First-principles data

## α-cristobalite SiO2(101) with 4.9 single silanols per nm², band of the O-H stretch of weakly hydrogen-bonded OH bonded to Si (the higher in wavenumber of 2 such; 2 modes per cell) at the reacting site before the step O-H* + Hf(OEt)4 → O-Hf(OEt)3* + EtOH, 1.6 nm² cell
DFT-PBEsol results
remark: such values missed their lab check in r2SCAN+rVV10
harmonic band position averaged over modes with intensities as weights: 3588 cm-1